## Ag<sub>5</sub>Ga<sub>4</sub> [I4/mmm], (110) facet, film 14.0 angstroms in thickness
AM05 results
electron work function: 4.16 eV

## RuZn<sub>2</sub>Si, (10-10)-oriented slab, thickness ≈ 10 Å, indices referred to the ordered cell
BEEF-vdW results
electron work function: 4.53 eV

## Sc5ZrIn4 [P4/mmm], (101) surface, 9.7 Å film
r²SCAN+SOC results
electron work function: 3.52 eV

## YScSe2 [R3m], (11-20) surface, 5.7 Å film
BEEF-vdW results
electron work function: 3.41 eV